Simulation summary

With rSCAN, we obtain for NaBrF<sub>2</sub> in R-3m, No. 166 (biaxial ε<sub>∥</sub> = -3.6%, (0001) plane) a cell volume per atom of 17 Å³/atom.
Calculations on BaSi<sub>4</sub>O<sub>9</sub> in P-6c2, No. 188 with GGA-PBEsol yield a cell volume per atom of 12 Å³/atom.
Calculations on RhPt<sub>5</sub> in P4/mmm, No. 123 (biaxial ε<sub>∥</sub> = +4.5%, (001) plane) with r²SCAN yield a cell volume per atom of 15 Å³/atom.
With PET-OMAD-S (machine-learned potential), we obtain for ZrSc<sub>2</sub>Pt<sub>3</sub>Cd<sub>3</sub> in Amm2, No. 38 a cell volume per atom of 19 Å³/atom.
With HSE, we obtain for BaRhO6I in P312 (remark: doubtful: two programs disagree under PBEsol) a cell volume per atom of 15 Å³/atom.
Calculations on TaTi2SiC4 in P3m1 (-3% biaxial strain in the (10-10) plane) with r2SCAN+rVV10 yield a cell volume per atom of 12 Å³/atom.
Calculations on L12 PtNi<sub>3</sub> (under uniaxial strain of +3% in the [110] direction) with r²SCAN yield a cell volume per atom of 12 Å³/atom.
With PET-MAD-S 1.6+D3(BJ) (machine-learned potential), we obtain for fluorine in Fmmm, No. 69 a cell volume per atom of 15 Å³/atom.